First-principles data

The reaction [C2H3O2]* + AlMe2(OiPr) → Me* + [C2H3O2]AlMe(OiPr) (AlMe2(OiPr) = isopropoxodimethylaluminium) at a full inhibitor layer of acetic acid (bound by AcOH + OH* → C2H3O2* + H2O; 3.4 per nm²), less one molecule per cell, on amorphous SiO2 with 4.1 OH per nm² (1.45 nm² cell) was studied in r²SCAN+rVV10 (remark: not checked against measurements; a higher saddle may lie on the way; an unconfirmed saddle; one patch of a glass that a learned potential made; the slab has a lower form), where its E$_{TS}$ − E(separated reactants) equals 0.04 eV and its E$_{TS}$ − E$_{IS}$, with the adsorbed state as initial state (IS) equals 1.48 eV.

the aqueous conversion of [CoCl2(OH)(H2O)2]⁻ (trigonal bipyramidal, quartet) to [CoCl2(OH)(H2O)]⁻ (tetrahedral, quartet) (equation balanced using liquid H2O) was studied in ωB97M-V/SMD//B3LYP-D4 with 12 explicit outer waters and a learned potential's vibrations (remark: not checked against measurements; unsure by about 10 kJ/mol), where its standard free energy change ΔG° at 25 °C equals 3.0 kJ mol⁻¹.